We ran linear response in r²SCAN on V2Zn (space group Fmmm) (spin-orbit: if heavy) and found that its λ_e-ph is 0.51. We ran linear response in r²SCAN on NiCu3 (space group Pm-3m) and found that its λ_e-ph is 0.10.